Q: What does MS1 give for Hg<sub>B</sub> (site 1 of 2) in Al<sub>3</sub>InB<sub>2</sub>As<sub>6</sub> [P1] (1 in 4)?
A: The calculated widest gap near the Fermi level is 0.458 eV and the calculated gap between filled and empty levels is 0.000 eV.